{"compound": "one Ta atom on a free-standing pristine PtS2 monolayer with the octahedral 1T structure", "method": "rev-vdW-DF2 on r²SCAN+rVV10 geometries", "remark": "the same calculation in r2SCAN+rVV10 missed its lab check; may not be converged", "binding energy at the most stable site, relative to the free atom (positive = bound) [eV]": 7.90, "transition-state energy relative to the isolated atom, for passage through the sheet [eV]": -5.15}
{"compound": "bare α-quartz SiO2(0001), closed by siloxane bridges", "system": "etch step (*O)4Si + H2O(g) → (*O)3Si(OH) + *OH (H2O breaking the Si-O back bond), 1.44 nm² cell", "method": "r²SCAN+rVV10", "remark": "one edge is a state of the slab's back", "slab HOMO energy vs. vacuum before the reaction step [eV]": -8.78, "slab LUMO energy vs. vacuum before the reaction step [eV]": -2.26}
{"compound": "a free-standing (101) film of 8 cation layers cut from polar orthorhombic (Pca21) ZrO2", "system": "polar axis c, with 1 H2O taken up on each face per 37 Å² cell", "method": "one-shot HSE06 on r²SCAN+rVV10 orbitals and geometries", "remark": "this method missed its lab check; it may have no barrier to the lower form; sensitive to the arrangement of H; only metastable; the k-mesh can miss a band edge", "bulk-based ionization potential (IP) of the positive polar face [eV]": 6.81, "IE from the bulk valence band edge (P⁻ face) [eV]": 8.83}
{"compound": "interstitial Tl impurity in hydrogenated silicon carbonitride dielectric (amorphous SiCN:H, [H] = 39 at.%)", "system": "E_F = E_CBM − E_g/2", "method": "r2SCAN", "remark": "not checked against measurements; the glass is a bond-switching model", "thermodynamically stable charge state [e]": 1}
{"compound": "low-density amorphous InGaZnO4 (5.24 g/cm³)", "system": "In atom (bonded to 6 O; 3.09 Å from the defect) at interstitial H (charge +1; as a hydroxyl; nearest metals Ga at 2.5 Å, Zn at 2.5 Å, Zn at 2.9 Å, In at 3.1 Å and In at 3.4 Å)", "method": "LAK on r²SCAN geometries", "remark": "such values missed their lab check, which had only other elements; a learned potential made the glass; the sign means little, as η is near 1", "C_Q(¹¹⁵In) [MHz]": -171}
{"compound": "the reaction AlH3F* + WOF3* → WHOF3* + AlH2F* on W(110)", "method": "RPBE//rev-vdW-DF2", "remark": "the saddle is only one stage's, and another may be higher; DFT didn't follow the whole path", "activation energy E_a (reference: reactants adsorbed separately) [eV]": 1.48}
{"compound": "HfO2", "space_group": "#137", "system": "B-on-Hf substitution (B_Hf)", "method": "r2SCAN", "number of unpaired electrons in the +3 charge state": 0.0, "number of unpaired electrons in the +2 charge state": 1, "number of unpaired electrons in the +1 charge state": 0.0, "number of unpaired electrons in the -1 charge state": 0.0}
{"compound": "bare Mo(110) surface relative to amorphous HfO2 with 6.7 OH nm⁻²", "system": "initial uptake of trimethylindium with no inhibitor, P_prec = 10 Pa", "method": "transition-state theory on r²SCAN+rVV10 (no better than guessing on published processes)", "remark": "this method missed its lab check on sticking probabilities; first steps on ideal surfaces, not a film's selectivity; one patch of a glass that a learned potential made; this approach missed its lab check on selectivity; uptake on Mo(110) may be too high", "log10[uptake rate on Mo(110) / uptake rate on HfO2] at 150 °C": 0.0, "log10[uptake rate on Mo(110) / uptake rate on HfO2] at 250 °C": 0.0, "log10[uptake rate on Mo(110) / uptake rate on HfO2] at 350 °C": 0.0}